Simulation summary

amorphous InGaZnO4 (cooled at 3 K/ps), Zn atom (bonded to 4 O; 3.51 Å from the defect) at an O vacancy holding one H (charge -1; as H on metal; the missing O was bonded to 1 Ga and 3 Zn; nearest metals Zn at 2.0 Å, Ga at 2.0 Å, In at 2.1 Å, Zn at 2.8 Å and Ga at 2.9 Å)
functional: DFT (r2SCAN)
remark: not checked against measurements; a learned potential made the glass; metals trap two of the electrons, and in HSE06 such forms are almost never as stable as charge +1; without the cell's charged background, about 0.2 eV higher per unit of positive charge; with the core hole its sign may differ
initial-state Zn 1s core-level shift (CLS) from the mean Zn binding energy in the defect-free film: -0.09 eV
change in the atom's initial-state Zn 1s binding energy on introducing the defect: -0.06 eV